DFT results

compound & symmetry & system & observed & theory & remark & result \\
\hline
Ga2 In3 P1 Sb4 & R3m & - & - & GGA-PBE & - & lattice constant a 4.477 Å; c lattice constant 54.96 Å; mass density 5.232 g/cm³; average nearest-neighbour interatomic distance 2.672 Å \\
ordered CdS₀.₅Se₀.₅ & P4̄m2 & [100]–[001] shear strain: +2.4% & - & PBE0@PBE & - & computed direct band gap 2.340 eV \\
Br1 Cd1 Cs1 I2 & Fmmm & - & - & MACE-MPA-0 (machine-learned potential) & - & formation energy per atom -1.16 eV per atom \\
Ba1 Hf2 O6 Sr1 & P4/mmm & -1% uniaxial strain parallel to [110] & - & HSE06@PBE & - & computed energy gap 5.38 eV \\
Ge2SbAuTe5 & P3m1 & - & - & optB88-vdW & - & computed energy gap 0.00 eV \\
Ga3B2P3Sb2 & R3m & at 2 GPa & - & GGA-PBE & - & volume per atom 19.5 A^3/atom \\
In4PAs3 & P-43m & -0.8% uniaxial strain along [111] & - & PET-OMAD-S (machine-learned potential) & - & strain energy per atom 0.489 meV atom⁻¹; uniaxial stress (tension positive) -0.711 GPa \\
Al1 Ga1 O3 & R3̄c & - & - & SevenNet-l3i5 (machine-learned potential) & - & formation energy per atom -2.33 eV per atom \\
Cr2Se3 & R-3 & - & Cr2Se3 (γ): formation enthalpy = -246.7 kJ/mol (298.15 K, from Gibbs energy at 453 K and calorimetric entropies, electrochemical cell) & AM05 & doubtful: it includes the strain energy of another functional's geometry & formation energy per atom -0.45 eV per atom \\
As1 Cs3 & Fm3̄m & 2 GPa & - & LDA & - & computed direct band gap 1.057 eV \\
K5 Na1 S3 & P6̄2m & - & - & PET-MAD-S 1.6+D3(BJ) (machine-learned potential) & - & volume per atom 31.0 A^3/atom \\
RbLi2PbSe4 & I4mm & - & - & GGA-PBEsol & doubtful & DOS within ~0.2 eV of EF 0.220 states/eV per atom \\